Formula  Space group  Case  Method  Remark  Result
CdHgOTe  I212121  1 + 1 superlattice  SevenNet-l3i5 (machine-learned potential)  doubtful: it relaxed to a cell whose proportions differ from the given one's by over 8%  shear modulus (Hill average) 11.17 GPa; Young's modulus (Hill average) 31.56 GPa; highest zone-centre vibration of the computed cell 359.4 cm⁻¹; Poisson's ratio (Hill average) 0.413; longitudinal speed of sound in a polycrystal 3.161 km/s; transverse speed of sound in a polycrystal 1.218 km/s
Zr3CuAuIn  Pmma  2 + 2 superlattice  PET-MAD-S 1.6 (machine-learned potential)  -  shear modulus (Hill average) 29.36 GPa; Young's modulus (Hill average) 80.16 GPa; Poisson's ratio (Hill average) 0.365; longitudinal speed of sound in a polycrystal 3.877 km/s; transverse speed of sound in a polycrystal 1.788 km/s; elastic Debye temperature 222.6 K
monoclinic PbZrCa2O6  No. 12  -  SevenNet-l3i5 (machine-learned potential)  -  shear modulus (Hill average) 59.01 GPa; Young's modulus (Hill average) 154.1 GPa; highest zone-centre vibration of the computed cell 690.7 cm⁻¹; Poisson's ratio (Hill average) 0.306; longitudinal speed of sound in a polycrystal 6.120 km/s; transverse speed of sound in a polycrystal 3.235 km/s
YCoFeSi2  I-4m2  -  PET-OMat-S (machine-learned potential)  -  shear modulus (Hill average) 94.70 GPa; Young's modulus (Hill average) 233.5 GPa; elastic constant C11 270.8 GPa; elastic constant C12 91.86 GPa; elastic constant C13 88.04 GPa; elastic constant C33 236.8 GPa
Er2BiSe  R-3m  -  SevenNet-0 (machine-learned potential)  -  shear modulus (Hill average) 23.37 GPa; Young's modulus (Hill average) 63.60 GPa; elastic constant C11 108.5 GPa; elastic constant C12 58.82 GPa; elastic constant C13 65.16 GPa; elastic constant C33 91.71 GPa
tetragonal MnZr4  No. 87  -  MACE-MPA-0 (machine-learned potential)  -  shear modulus (Hill average) 23.62 GPa; Young's modulus (Hill average) 65.35 GPa; elastic constant C11 132.2 GPa; elastic constant C12 66.24 GPa; elastic constant C13 71.18 GPa; elastic constant C33 167.4 GPa
trigonal Pd2Lu2Li2SiGe  No. 156  3/3 SL  SevenNet-0 (machine-learned potential)  -  shear modulus (Hill average) 10.14 GPa; Young's modulus (Hill average) 29.30 GPa; Poisson's ratio (Hill average) 0.445; longitudinal speed of sound in a polycrystal 3.443 km/s; transverse speed of sound in a polycrystal 1.089 km/s; elastic Debye temperature 145.2 K
tetragonal Ga3Rh2Ir  No. 123  -  PET-OMat-S (machine-learned potential)  -  shear modulus (Hill average) 56.83 GPa; Young's modulus (Hill average) 154.8 GPa; elastic constant C11 251.3 GPa; elastic constant C12 151.0 GPa; elastic constant C13 162.4 GPa; elastic constant C33 232.3 GPa
V2Cr2GaSnC2  P3m1  1 + 1 superlattice  PET-OMat-S (machine-learned potential)  -  shear modulus (Hill average) 81.40 GPa; Young's modulus (Hill average) 204.8 GPa; highest zone-centre vibration of the computed cell 667.9 cm⁻¹; Poisson's ratio (Hill average) 0.258; longitudinal speed of sound in a polycrystal 5.984 km/s; transverse speed of sound in a polycrystal 3.417 km/s
orthorhombic TiZrLa2SiGe  No. 16  2/2 SL  MACE-MPA-0 (machine-learned potential)  -  shear modulus (Hill average) 26.18 GPa; Young's modulus (Hill average) 67.90 GPa; Poisson's ratio (Hill average) 0.297; longitudinal speed of sound in a polycrystal 3.872 km/s; transverse speed of sound in a polycrystal 2.081 km/s; elastic Debye temperature 240.8 K
orthorhombic Y2La2GePTe2  No. 65  1/1 SL  PET-MAD-S 1.6 (machine-learned potential)  -  shear modulus (Hill average) 35.74 GPa; Young's modulus (Hill average) 89.31 GPa; highest zone-centre vibration of the computed cell 231.9 cm⁻¹; Poisson's ratio (Hill average) 0.249; longitudinal speed of sound in a polycrystal 4.327 km/s; transverse speed of sound in a polycrystal 2.501 km/s
K4Sn2Ge2As2SbP  Pm  2 + 2 superlattice  SevenNet-l3i5 (machine-learned potential)  -  shear modulus (Hill average) 10.02 GPa; Young's modulus (Hill average) 25.77 GPa; Poisson's ratio (Hill average) 0.286; longitudinal speed of sound in a polycrystal 3.003 km/s; transverse speed of sound in a polycrystal 1.644 km/s; elastic Debye temperature 173.0 K